DFT results

When PrYH6 in P4/mmm is calculated with PBEsol+U (remark: doubtful), the density of states within about 0.4 eV of the Fermi energy is 0.354 states/eV per atom and the electron spin polarization in an energy window around EF is 87.35 %. We ran DFT (PBE) on a neutral V_O center (next to 1 Nb and 1 Zr) in barium zirconium niobium oxide Ba2ZrNbO6 in P4/mmm (30-atom cell) and found that its density of states within about 0.4 eV of the Fermi energy is 0.288 states/eV per atom.